## α-cristobalite SiO2(101) with 4.9 single silanols per nm², surface O atom (bonded to Si, and to Mo of the adsorbate; 0.2 Å below the adsorbate-free surface's top heavy atom) beside the adsorbed product of the step O-Mo(NtBu)2(NMe2)* + H2O → O-Mo(NtBu)(NHtBu)(NMe2)(OH)* (earlier: Mo(NtBu)2(NMe2)2 binds at O-H and loses NMe2 as HNMe2), coverage 0.61 per nm²
HSE06 ΔSCF on r²SCAN+rVV10 geometries results
remark: its lab check passed, but had no case like this; the product may have lower forms
O 1s binding energy (referenced to the vacuum level of the adsorbate-free surface, calibrated to one measured line): 536.63 eV
E_B(O 1s) − E_B(substrate O 1s): -1.32 eV

## oxygen vacancy near the SiO2/Si(110) interface, 3.4 Å from interface 2 in a-SiO2, coordinated by 2 Si
TASK results
remark: one site in one model; a metastable level in HSE06; the carrier is trapped on other atoms nearby; its rebonding leaves an atom further out short of a bond; the same calculation in HSE06 missed its lab check
+2/+1 trap level above the silicon valence band edge: 0.08 eV

## substitutional Sn on the Ta site in amorphous Ir45Ta55, site average
r2SCAN results
remark: not checked against measurements; a learned potential made the glass; only 2 sites gave a value
E_f of the substitutional defect relative to bulk Sn and bulk Ta: 0.88 eV

## Si(100) slab with S surface coverage of 3.4 atoms per square nanometre, built from the bare p(2×2) surface with buckled dimers, 1.18 nm² surface cell
r²SCAN+rVV10 results
remark: a rebuilt layer, which a real surface needn't reach; from a provisional projection
mean ICOHP per S-Si bond, added S with 2 Si neighbors: -5.60 eV
mean ICOBI per S–Si bond, added S with 2 Si neighbours: 0.88

## B1 MgO, point defect Fe_Mg, charge +1, spin 5/2, about Oh symmetry, nucleus: O with 1 Fe at 2.05 Å and 5 Mg at 2.12 to 2.18 Å, 2.05 Å from the atom with the most spin, mean of 6 alike
r²SCAN on HSE06 geometries results
remark: in a test radical the isotropic part was over 25% off the all-electron value
isotropic ¹⁷O hyperfine constant A_iso: -12.0 MHz
anisotropic ¹⁷O hyperfine coupling constant b (A∥ = a + 2b): -2.62 MHz

## the reaction Ni(CH3NC(CH3)NCH2)* → Ni* + CH3NC(CH3)NCH2* on Al-terminated NiAl(100)
rev-vdW-DF2 results
remark: this method puts whole depositions too far uphill
reaction energy with each species adsorbed separately: -0.29 eV

## CH3CH(CH3)OH* → CH3C(CH3)OH* + H* on Ir(111) at an hfac precoverage of 1.9 nm⁻², 1.61 nm² cell, hfac: hexafluoroacetylacetonate
rev-vdW-DF2 results
remark: the barrier may be too low, as DFT didn't follow the whole path
C-H bond length in the transition state (breaking bond): 1.80 Å
magnitude of the imaginary frequency at the transition state in the rigid-slab approximation: 158 cm^-1
q_Bader(ads) at the TS: 0.54 e
zero-point vibrational energy correction to the forward reaction barrier: -0.18 eV

## amorphous Al2O3 with 7.2 OH per nm², O atom (bonded to C and Ti; one of 2 alike) of intact adsorbed Ti(OiPr)4, coverage 0.45 per nm²
r²SCAN+rVV10 results
remark: one small patch, and a learned potential made the glass; the surface is metastable, as it has a lower form; a bond of the surface opens
bond length d(O-C): 1.42 Å
bond length d(O-Ti): 1.79 Å
vertical distance above the highest heavy atom of the adsorbate-free surface: 2.1 Å

## β-Si3N4(0001) with 6.0 F and 6.0 NH per nm², etch step (*N)SiF3 + COF2(g) → *N(COF) + SiF4(g) (COF2 breaking the last Si-N back bond; once the site has reacted with 2 HF), 1.50 nm² cell
r²SCAN+rVV10 results
r(N–C) (newly formed bond, product): 1.37 Å

## non-crystalline In–Ga–Zn oxide with [In]:[Ga]:[Zn] = 3:2:1, In atom (bonded to 6 O; 3.80 Å from the defect) at an O vacancy holding one H (charge +1; as H on metal; the missing O was bonded to 1 In, 1 Ga and 1 Zn; nearest metals Ga at 1.7 Å, In at 2.0 Å, Zn at 3.2 Å, Ga at 3.2 Å and In at 3.7 Å)
r2SCAN results
remark: not checked against measurements; a learned potential made the glass; includes a lasting rearrangement of the glass; without the cell's charged background, about 0.2 eV higher per unit of positive charge; with the core hole its sign may differ
initial-state chemical shift of the In 1s binding energy from its mean in the defect-free film: 0.15 eV
In 1s BE shift (initial state only, same atom, defective minus pristine): 0.12 eV

## SiFI adsorbate on a Mo/Si-terminated (110) slab of tetragonal MoSi2
r²SCAN+rVV10//rev-vdW-DF2 results
remark: the same calculation in rev-vdW-DF2 missed its lab check; some starts fell apart, so it may be short-lived
E_f (vs. HF(g), SiH4(g), HI(g), H2(g)): -3.19 eV

## an O vacancy with added F near the interface of amorphous La2O3 on amorphous SiO2, 3.1 Å into the amorphous La2O3 from interface 1
r2SCAN results
remark: one site in one model; shallow levels aren't counted
stable charge state q at E_F = E_V (amorphous La2O3): 1 e
stable charge state at the CBM of amorphous La2O3: -1 e

## uncovered (111) face of palladium, C atom (in CH3; bonded to 3 H, and to Pd of the surface; one of 2 alike) of reacted GaMe3 (split into CH3Ga (on Pd) and 2 × CH3 (on Pd)), θ = 0.95 nm⁻²
PBEsol ΔSCF on r²SCAN+rVV10 geometries results
remark: not checked against measurements; other products may be lower
C 1s CLS (ref.: C bonded to 3 H and Ga in GaMe3 gas, WF of adsorbate-free surface added): -1.35 eV

## AlRu [No. 221], vacancy-assisted Sc migration, starting from Sc_Ru + V_Ru, lowest-energy pair with Sc moved to the Al site
RPBE on r²SCAN geometries results
remark: not checked against measurements; an upper bound; activation energies built on it missed their lab check
barrier to long-range 3D migration: 2.00 eV
energy of the highest solute–vacancy exchange transition state above the lowest-energy solute–vacancy pair: 1.49 eV

## PtSe2 monolayer on a polar CuGaP2Se6 monolayer, √3×√3/1×1 supercell, twist angle 30°, polar layer strained to match, its polarization pointing away from PtSe2, which is on its Cu-free side
HSE06 on r²SCAN+rVV10 geometries results
remark: not checked against measurements
calculated energy band gap: 1.37 eV

## 4H-SiC [P63mc], interstitial Ag, 4H polytype, charge +1, atom: C with 4 Si at 1.82 to 2.07 Å and 1 Ag at 2.11 Å, 2.1 Å from the defect
r2SCAN results
net Bader charge on C in the ground state: -2.50 e
Δq_Bader(C) relative to the pristine bulk: 0.23 e

## amorphous In-Zn-O with In:Zn = 2:1, metal with a share of the trapped electrons at interstitial H (charge -1; with two electrons trapped on metals)
HSE06 on r²SCAN geometries results
remark: such values missed their lab check, which had only other elements; a learned potential made the glass; most sites may ionize in a larger cell; some sites aren't minima in HSE06; most sites include a lasting rearrangement of the glass; most sites are probably less stable than at charge +1
49-site mean of the magnitude of C_Q = eQV_zz/h for In-115 where the atom in question is In: 242 MHz
minimum magnitude of the ¹¹⁵In quadrupolar coupling constant C_Q over 49 In sites: 86 MHz
largest ¹¹⁵In NMR quadrupolar coupling magnitude C_Q among 49 sites where the atom in question is indium: 462 MHz
site-to-site variation in the absolute ¹¹⁵In quadrupole coupling constant C_Q (1σ, 49 indium sites): 94 MHz
¹¹⁵In C_Q magnitude (mean of the 10 sites with 3 O neighbors): 287 MHz
¹¹⁵In C_Q magnitude (mean of the 32 sites with 4 O neighbors): 243 MHz

## amorphous Ga-Zn oxide (Ga:Zn = 5:1), O atom (bonded to 3 Ga; 3.08 Å from the defect) at interstitial H (charge +1; as a hydroxyl; nearest metals Ga at 2.4 Å, Ga at 2.4 Å, Ga at 2.8 Å, Zn at 2.9 Å and Ga at 3.0 Å)
r2SCAN results
remark: not checked against measurements; a learned potential made the glass; without the cell's charged background, about 0.2 eV higher per unit of positive charge; with the core hole its sign may differ
initial-state chemical shift of the O 1s binding energy from its mean in the defect-free film: 0.43 eV
O 1s BE shift (initial state only, same atom, defective minus pristine): 0.23 eV

## rutile SnO2, point defect Cu_Sn, q = -1, S = 2/2, without phonon–carrier scattering, orientational average
r²SCAN + T-matrix and Boltzmann transport results
remark: this method missed its lab check on dopants that give free carriers; the defect's scattering is probably a little low; leaves out scattering by the defect's spin or reorientation
defect concentration for a 10% reduction in lattice thermal conductivity at 300 K: 6.3e+19 cm⁻³
defect concentration for a 50% reduction in lattice thermal conductivity at 300 K: 9.7e+20 cm⁻³

## interstitial H near the interface of HfO2 on Ga-terminated GaAs(001), 0.1 Å into the GaAs from interface 2, the lower cation-terminated (001) face of GaAs against HfO2, bonded to 1 O at charge +1, bonded to 1 Ga + 1 Hf at charge -1
HSE06 results
remark: one site in one model; this method missed its lab check; includes rebonding
mass-weighted displacement ΔQ between charge states +1 and -1: 13.9 amu^½ Å

## amorphous Ga-Zn oxide (Ga:Zn = 2:1), O atom (bonded to 1 Ga and 2 Zn; 2.90 Å from the defect) at interstitial H (charge -1; as a hydroxyl; nearest metals Ga at 2.5 Å, Zn at 2.5 Å, Zn at 2.5 Å, Zn at 2.6 Å and Ga at 2.7 Å)
r2SCAN results
remark: not checked against measurements; a learned potential made the glass; metals trap two of the electrons; includes a lasting rearrangement of the glass; without the cell's charged background, about 0.2 eV higher per unit of positive charge; with the core hole its sign may differ
initial-state chemical shift of the O 1s binding energy from its mean in the defect-free film: -0.89 eV
O 1s BE shift (initial state only, same atom, defective minus pristine): -0.27 eV

## the aqueous cleavage of the Si-Si bond of SiF3-SiH2SiH3 (a cluster model of silicon) by HF2⁻, 3 further explicit waters, etchant at 1 mol/L, associative path
DLPNO-CCSD(T)/CBS//B3LYP-D4 plus ωB97M-V/SMD solvation results
remark: this method missed its lab check
ΔG‡(25 °C, largest rise from reactants or any earlier minimum): 59.1 kJ/mol
common logarithm of the transition-state theory (TST) rate per bond per second in 1 molar etchant at 25 °C: 2.4

## wurtzite AlN with Li on 8.33% of the cation sites and Si on 16.7% of the cation sites, stress-free, one quasi-random Al36Si8Li4N48 cell, uniform polarization reversal through the layered hexagonal structure
LDA results
remark: not checked against measurements
ferroelectric switching barrier: 215.8 meV per formula unit
total energy change on polarization reversal with the dopant configuration frozen: -2.9 meV per formula unit
½ΔP on switching, c-axis component: 140.7 μC/cm²

## amorphous In-Ga oxide (In:Ga = 1:1), In atom (bonded to 6 O at 2.07 to 2.48 Å), defect-free, quenched sample 5
LAK on r²SCAN geometries results
remark: such values missed their lab check, which had only other elements; a learned potential made the glass
¹¹⁵In NMR quadrupolar coupling parameter C_Q: 160 MHz